Crystal  Space group  Case  Theory  Remark  Result
rhombohedral HfZrCN  R3m  boron on the nitrogen site (BN) (next to 6 Hf), 1/8 substitution  PBEsol  -  density of states within about 0.4 eV of the Fermi level 0.222 states/eV per atom
monoclinic ordered Ga0.6Al0.4As0.8Sb0.2  Cm  -  HSE06+D3(BJ)  -  calculated widest gap near the Fermi level 0.494 eV; calculated gap between filled and empty levels 0.494 eV
hexagonal GaAs  P63/mmc  (11-20) surface plane, 7.5-Å-thick slab  PBE  -  mean distance to the nearest neighbour 2.657 Å; distance between the film's outermost nuclei 7.006 Å; shortest distance between two atoms 2.656 Å
rhombohedral ordered Ga0.5Al0.5As0.5Sb0.5  R3m  neutral aluminum-site vacancy (VAl), +0.8% biaxial epitaxial strain on (0001) (ordered-phase indexing), 28-atom simulation cell  PBE  doubtful: the moment doesn't fit the electron count, so bands are partly filled on this k-mesh  net spin moment of the cell 0.722 μB; largest spin moment on one atom 0.082 μB
tetragonal Bi2O2S  I4/mmm  nitrogen on the oxygen site (NO), 1/10 substitution  MACE-MPA-0 (machine-learned potential)  -  substitution energy 4.03 eV
Fe4Co6MnNi5  Fmmm  -  PET-OMat-S (machine-learned potential)  -  elastic Debye temperature 437.7 K
tetragonal Zr8N5  P-4m2  -  PBEsol  -  density of states within about 0.4 eV of the Fermi level 0.480 states/eV per atom
KIn2Ga2  I4/mmm  neutral Ga-on-In antisite, 25-atom cell, from the pure elements  PBE  doubtful: it includes the strain energy of another functional's geometry  defect formation energy -0.09 eV
tetragonal TiNbO4  P-421m  -  PBEsol  -  energy of formation -2.91 eV/atom
trigonal PtNiAl3  P3m1  -  PBEsol  -  density of states within about 0.2 eV of the Fermi level 0.216 states/eV per atom
HfZrO4  Pc  -  LDA  doubtful: it includes the strain energy of another functional's geometry  energy of formation -3.98 eV/atom
tetragonal Si3GeSn2  I-4m2  (100) surface plane, H-terminated 8.3 Å slab  PBE0@PBE  -  electron affinity 3.01 eV
orthorhombic AlIn5As4Sb2  C222  -  PBEsol  -  volume 29.3 Å³/atom
orthorhombic ZrSnS4  Imma  (110) surface plane, 10.3-Å-thick slab  HSE06@PBE  -  electron affinity 4.81 eV
tetragonal GeSe2  I-42d  (110) surface plane, 10.7-Å-thick slab  HSE06  -  ionization energy 6.81 eV
CrB-type CaSi  Cmcm  (001) surface, 9.7 Å film  PBE+D3(BJ)  -  surface energy 1.05 J/m2
orthorhombic TiMoCo  Ima2  -  MACE-MPA-0 (machine-learned potential)  -  lowest optical phonon at the zone centre (negative if imaginary) 91.23 cm⁻¹
Sc3InAl2Sb6  P4mm  -  PBEsol  -  density of states within about 0.4 eV of the Fermi level 0.439 states/eV per atom
Nb3AlC2  P63/mmc  neutral Al vacancy, 48-atom cell  PBEsol  -  density of states within about 0.4 eV of the Fermi level 0.353 states/eV per atom
trigonal CeOS  P3m1  -  MACE-MPA-0+D3(BJ) (machine-learned potential)  -  volume 19.6 Å³/atom
monoclinic Co3Al8  C2/m  (100) surface plane, 12.1-Å-thick slab  r2SCAN  doubtful: it includes the strain energy of another functional's geometry  surface energy 1.24 J/m2
cubic ordered Si0.25Ge0.75C  P-43m  -  GFN1-xTB (tight binding)  -  bulk modulus 173 GPa
monoclinic CoCu2  C2/m  -  PBEsol  -  density of states within about 0.2 eV of the Fermi level 0.946 states/eV per atom; spin polarisation near the Fermi level -63.08 %; largest spin moment on one atom 1.514 μB
Nb2AlN3  C2/m  -  PBEsol  -  density of states within about 0.4 eV of the Fermi level 0.326 states/eV per atom